Task: estimate the a calculation of effective masses (r²SCAN on HSE06's structure, without spin-orbit coupling) result for double perovskite MgO6Pb2Te (R-3, no. 148).
Answer: distance from the holes' edge to the other spin's 0.00 eV

Q: What does r²SCAN+rVV10 give for AsO4Sb (P21/m, no. 11)?
A: The lowest optical vibration at Γ is 40 cm⁻¹, the highest vibration at Γ, with the longitudinal shift is 944 cm⁻¹ and the least principal static permittivity is 6.23.